First-principles data

Compound & Space group & System & Functional & Remark & Defect formation enthalpy ΔHf [eV] \\
\hline
InGa2AlAs4 & P-4m2 & neutral In vacancy, 64-atom cell, from the pure elements & PW91 & doubtful: it includes the strain energy of another functional's geometry & 2.3 \\
beta-germanium(IV) nitride & - & neutral O interstitial defect, 28-atom cell, Ge-rich & DFT (PBEsol) & - & 1.0 \\
rutile-type zirconium dioxide & - & neutral N interstitial defect, 24-atom cell, O-rich & SevenNet-l3i5 (machine-learned potential) & - & 4.2 \\
BiSbSe2Te & R3m & neutral Bi-on-Sb antisite, 35-atom cell, from the pure elements & MACE-MPA-0+D3(BJ) (machine-learned potential) & - & -0.3 \\
Co3PdSi4 & #146 & neutral Pd-on-Si antisite defect (next to 6 Co, 1 Pd and 6 Si), 32-atom cell, from the pure elements & DFT (PBEsol) & - & 0.7 \\
ordered Hf0.5Ti0.5Se2 & #164 & neutral missing Hf atom, 24-atom cell, from the pure elements & SevenNet-l3i5 (machine-learned potential) & doubtful: it includes the strain energy of another functional's geometry & 6.6 \\
ordered GaSe0.5S0.5 & #187 & neutral S-on-Se antisite defect, 32-atom cell, from the pure elements & PBE+D3(BJ) & - & -0.4 \\
monoclinic yttrium niobate & - & neutral missing O atom (4-fold site), 24-atom cell, from the pure elements & optB86b-vdW & doubtful: it includes the strain energy of another functional's geometry & 6.1 \\
ZrMoTe8 & #89 & neutral Te-on-Mo antisite defect, 40-atom cell, from the pure elements & DFT (PBE) & - & 2.2 \\
beta-NaFeO2-type magnesium silicon nitride & - & neutral missing Si atom, 32-atom cell, from the pure elements & MACE-MPA-0 (machine-learned potential) & - & 12.0 \\
delta-molybdenum mononitride & #186 & neutral He interstitial defect, 32-atom cell, N-rich & DFT (PBEsol) & - & 4.4 \\
IrRh2Al3 & #65 & neutral Rh-on-Al antisite defect (next to 2 Ir and 6 Rh), 24-atom cell, from the pure elements & MACE-MPA-0 (machine-learned potential) & - & 2.9 \\
3C-silicon carbide & - & neutral C self-interstitial, 54-atom cell, Si-rich & PBE+D3(BJ) & doubtful: it includes the strain energy of another functional's geometry & 7.3 \\
SiGe2N4 & P21/m & neutral Si vacancy, 28-atom cell, from the pure elements & PET-OMat-S (machine-learned potential) & - & 11.2 \\
CaAl2CGe & P3m1 & neutral Ca vacancy, 30-atom cell, from the pure elements & MACE-MPA-0 (machine-learned potential) & doubtful: it relaxed to a cell whose proportions differ from the given one's by over 8% & 1.8 \\
ordered CuIn0.5Ga0.5O2 & #164 & neutral missing O atom (next to 1 Cu and 3 Ga), 32-atom cell, from the pure elements & revPBE+D3 & doubtful: it includes the strain energy of another functional's geometry & 3.9 \\